First-principles data

clean W(110) surface, surface W atom (bonded to H and 10 W, and to C of the adsorbate; level with the adsorbate-free surface's top heavy atom; one of 2 alike) beside the adsorbed product of the step NMe2* → NMe* + CH3* (earlier: NMe2 is adsorbed alone), coverage 0.88 × 10¹⁴ cm⁻²
functional: r2SCAN+rVV10
remark: the product may have lower forms
bond length W-H: 2.19 Å
shortest bond length W-W: 2.70 Å
longest bond length W-W: 3.16 Å
bond length W-C (to the adsorbate): 2.44 Å